{"compound": "LaNiAl4Ge2", "space_group": "R-3m, no. 166", "system": "+1% biaxial strain in the (0001) plane", "method": "vdW-DF-C09", "N(E) within ~0.2 eV of E_F [states/eV per atom]": 0.241}
{"compound": "Li2SnGeSe4", "space_group": "Cm", "method": "hybrid DFT (HSE06)", "highest phonon frequency at q = 0 for the cell used in the calculation [cm^-1]": 338.5}
{"compound": "InSnTe3", "space_group": "P-31m, no. 162", "method": "optB88-vdW", "N(E) within ~0.4 eV of E_F [states/eV per atom]": 0.264}
{"compound": "LaPdZn2Al", "space_group": "Imm2, no. 44", "method": "DFT (PBEsol)", "remark": "without LO-TO splitting", "highest optical phonon frequency at Γ [cm^-1]": 270}
{"compound": "RbIrS2", "space_group": "P-3m1, no. 164", "method": "DFT-LDA", "atomic volume [Å³/atom]": 20.4}
{"compound": "ordered Cd0.25Mg0.75Se0.25Te0.75", "space_group": "P3m1, no. 156", "method": "hybrid DFT (HSE06)", "wavenumber of the lowest-lying optical phonon at the Brillouin zone centre (negative if imaginary) [cm^-1]": 28.49}
{"compound": "W2GaC", "space_group": "R3m, no. 160", "system": "+1.2% biaxial strain in the (0001) plane", "method": "DFT (r2SCAN)", "unit-cell parameter a [Å]": 3.031, "c [Å]": 19.94, "crystallographic density D_x [g/cm³]": 14.12, "mean nearest-neighbour distance [Å]": 2.278, "smallest first-neighbour distance of gallium [Å]": 2.730, "first-shell Ga bond distance (max.) [Å]": 3.031}
{"compound": "Pt2IrZn", "space_group": "Cmmm, no. 65", "method": "hybrid DFT (HSE06)", "atomic volume [Å³/atom]": 14.4}
{"compound": "TlAs", "space_group": "P4/nmm, no. 129", "method": "hybrid DFT (HSE06)", "calculated energy band gap [eV]": 0.00}
{"compound": "CaAl3Au4", "space_group": "P4/mmm", "method": "DFT (PBEsol)", "ΔH_f [eV/atom]": -0.44}
{"compound": "ordered EuFe2As0.5P1.5", "space_group": "Amm2, no. 38", "method": "DFT (PBEsol)", "crystallographic density D_x [g/cm³]": 7.841, "mean nearest-neighbour distance [Å]": 2.353, "unit-cell parameter a [Å]": 5.403, "lattice constant b [Å]": 5.400, "c [Å]": 10.09, "mean Fe-site bond distance (CN = 4) [Å]": 2.206}
{"compound": "Sc2Sn2O7", "space_group": "C2/m, no. 12", "method": "MACE-MPA-0 (machine-learned potential)", "atomic volume [Å³/atom]": 14.8}